We ran r2SCAN+rVV10 on a Sb atom (bonded to 3 O) of gaseous triethoxoantimony (Sb(OEt)3) (isolated molecular species) and found that its shortest bond length Sb-O is 1.94 Å and its longest bond length Sb-O is 1.97 Å.